Simulation summary

Formula & Space group & System & Functional & Remark & Result \\
\hline
MoWN2 & #44 & (100) surface, 4.3 Å film & r²SCAN & doubtful: it includes the strain energy of another functional's geometry & surface energy per unit area 2.18 J/m2 \\
MoSeTe & #164 & neutral F at an interstitial site (F_i), 24-atom cell & LDA & - & calculated widest DOS gap near the Fermi level EF 0.218 eV; calculated ε(lowest unoccupied) − ε(highest occupied) 0.000 eV \\